DFT results

With LDA, we obtain for Ti2O3 (space group Ia-3) (remark: doubtful) a formation enthalpy of -3.24 eV/atom. When Ti2O3 (β, R-3c) is measured, the formation enthalpy is -1520.9 kJ/mol (298 K).

Calculations on Rh12NbHf3 (space group Im-3m) (under 2 GPa pressure) with PBEsol yield an average volume per atom of 14.5 Å³ per atom.

Calculations on ZnCuNiY (space group R3m) (uniaxially strained by +2% along [11-20]) with CHGNet 0.3.0 (machine-learned potential) yield an average volume per atom of 17.2 Å³ per atom.

Calculations on CoRhCaP2 (space group I-4m2) (under 16 GPa pressure) with PBEsol yield an average volume per atom of 13.2 Å³ per atom.